ωB97X-D3(BJ) run on gaseous SbHMe2, name: hydridodimethylantimony finished: Sb-H distance (center to ligand) = 1.707 Å, Sb-C distance (center to ligand) = 2.147 Å, C-Sb-C angle = 95 degrees, C-Sb-H angle = 94 degrees
ωB97X-D3(BJ) run on gaseous SbH2(iPr)⁺, doublet, cation of: dihydrido(isopropyl)antimony finished: Sb-H distance (center to ligand) = 1.682 Å, Sb-C distance (center to ligand) = 2.160 Å, smallest C-Sb-H angle = 108 degrees, largest C-Sb-H angle = 110 degrees, H-Sb-H angle = 103 degrees
ωB97X-D3(BJ) run on gaseous SbH2(SMe)⁺, doublet, cation of: dihydrido(methanethiolato)antimony finished: Sb-H distance (center to ligand) = 1.690 Å, Sb-S distance = 2.418 Å, H-Sb-H angle = 97 degrees, smallest H-Sb-S angle = 91 degrees, largest H-Sb-S angle = 92 degrees